Simulation summary

NiSi2 in Fm-3m, randomly placed Ni vacancies, 12.1 per 100 lattice sites, or 36% of the Ni sites; DFT-PBEsol; typical nearest-neighbour Ni–Ni separation 3.69 angstrom; typical nearest-neighbor distance from Ni to Si 2.31 angstrom; typical nearest-neighbour Si–Si separation 2.46 angstrom